Simulation summary

ωB97X-D3(BJ) gives gaseous InHBr2⁺ (doublet, cation of: dibromohydridoindium) a mode 1 harmonic frequency (6 modes sorted low to high) of 136 1/cm, a mode 2 harmonic frequency (6 modes sorted low to high) of 159 1/cm, a mode 3 harmonic frequency (6 modes sorted low to high) of 281 1/cm, a mode 4 harmonic frequency (6 modes sorted low to high) of 393 1/cm, a mode 5 harmonic frequency (6 modes sorted low to high) of 397 1/cm and a mode 6 harmonic frequency (6 modes sorted low to high) of 2044 1/cm. r2SCAN+rVV10 gives the band of the torsion of OH bonded to Hf (one mode per cell) at the reacting site before the step O-H* + HfCl4 → O-HfCl3* + HCl on HfO2(-111) (monoclinic, hydroxylated, terminal OH 2.3/nm², bridging OH 2.3/nm²) (1.3 nm² surface cell) (remark: such values missed their lab check in r2SCAN+rVV10) a harmonic normal-mode frequency of 534 1/cm and a harmonic frequency with H replaced by D of 403 1/cm. DFT-PBEsol predicts that the band of the bend of OH bonded to Si (mixed with the motion of the slab's own bonds; 10 modes per cell) on α-quartz SiO2(10-10) with 7.6 vicinal silanols per nm² (1.3 nm² surface cell) (remark: such values missed their lab check in r2SCAN+rVV10) has an intensity-weighted mean harmonic frequency of 1054 1/cm. DFT-PBEsol predicts that the band of the umbrella of CH3 bonded to C (2 modes per cell) at the reacting site after the step N-H* + Hf(MeCp)2Me(OMe) → N-Hf(MeCp)2(OMe)* + CH4 on (0001)-oriented β-Si3N4 with 6.0 NH2 and 6.0 NH surface species per nm² (1.5 nm² surface cell) (remark: such values missed their lab check in r2SCAN+rVV10; the product may have lower forms) has an intensity-weighted mean harmonic frequency of 1337 1/cm. ωB97X-D3(BJ) gives gaseous N(OH)⁻ (doublet, anion of: hydroxonitrogen) (remark: more diffuse functions might bind the anion more; the ion is at best metastable) a mode 1 harmonic frequency (3 modes sorted low to high) of 858 1/cm, a mode 2 harmonic frequency (3 modes sorted low to high) of 1192 1/cm and a mode 3 harmonic frequency (3 modes sorted low to high) of 3705 1/cm. HSE06 at r2SCAN's lattice predicts that a Te–B defect pair (Te_Si–B_Si) in diamond cubic Si (space group Fd-3m, cubic) (charge 0, Cs but nearly C3v symmetry, local vibrational mode: the 2nd highest of 2) has a vibrational wavenumber in the harmonic approximation using a cell with 64 sites and a single k point of 631 1/cm. RPBE at r2SCAN's lattice gives a H–Y defect pair (H_i–Y_Al) in alpha-Al2O3 (charge +1, C1 symmetry, local vibrational mode: the 2nd highest of 3, a bend or wag of H across its bond to O) a mode frequency (harmonic) of 1233 1/cm. HSE06 at r2SCAN's lattice predicts that a N interstitial in monoclinic ZrO2 (space group P21/c, monoclinic) (charge +1, C1 symmetry, local vibrational mode: the only one) (remark: its lab check passed, but had no case like this) has a mode frequency (harmonic) of 950 1/cm. HSE06 at r2SCAN's lattice predicts that an O–Ga defect pair (O_i–Ga_Si) in 4H-SiC (4H polytype, charge +1, Cs symmetry, local vibrational mode: the highest of 3, mainly a stretch of C-O) has a mode frequency (harmonic) of 1419 1/cm. RPBE at r2SCAN's lattice gives Na on Cu's site next to interstitial H in Cu2O (space group Pn-3m) (charge 0, C1 but nearly Cs symmetry, local vibrational mode: the 3rd highest of 3) a mode frequency (harmonic) of 878 1/cm. HSE06 at r2SCAN's lattice predicts that a vacancy–Si defect pair (V_O–Si_Ga) in InGaZnO4 (indium gallium zinc oxide) (space group P2/m, monoclinic) (Ga and Zn ordered in rows, charge +1, C1 but nearly Cs symmetry, local vibrational mode: the 3rd highest of 4) (remark: its lab check passed, but had no case like this) has a mode frequency (harmonic) of 867 1/cm. PBEsol at r2SCAN's lattice gives a H–Li defect pair (H_i–Li_Ga) in wurtzite GaN (space group P63mc, hexagonal) (charge -1, C3v symmetry, local vibrational mode: the 2nd highest of 6, a bend or wag of H across its bond to N, 2-fold degenerate) a mode frequency (harmonic) of 802 1/cm. rev-vdW-DF2 predicts that the band of the up-and-down vibration of H bonded to three Mo (mixed with the in-plane vibration of H bonded to three Mo; one mode per cell) at the reacting site after the step NH3 → NH2* + H* (NH3 dissociates at a bond to H) on clean Mo(110) (1.1 nm² surface cell) (remark: such values missed their lab check in r2SCAN+rVV10; the product may have lower forms) has a harmonic normal-mode frequency of 1179 1/cm. DFT-PBEsol gives C on S's site next to Ti on Mo's site in 2H-MoS2 (space group P63/mmc) (2H polytype, at the measured lattice, charge -1, Cs symmetry, local vibrational mode: the highest of 3) a mode frequency (harmonic) of 638 1/cm. rev-vdW-DF2 predicts that the band of the wag of NH2 bonded to two Ru (one mode per cell) at the reacting site after the step NH3 → NH2* + H* (NH3 dissociates at a bond to H) on bare Ru(0001) (1.0 nm² cell) (remark: such values missed their lab check in r2SCAN+rVV10; the product may have lower forms) has a harmonic normal-mode frequency of 715 1/cm. ωB97X-D3(BJ) predicts that gaseous Mo(N2) (name: (dinitrogen)molybdenum) has a mode 1 harmonic frequency (3 modes sorted low to high) of 15 1/cm, a mode 2 harmonic frequency (3 modes sorted low to high) of 60 1/cm and a mode 3 harmonic frequency (3 modes sorted low to high) of 2493 1/cm.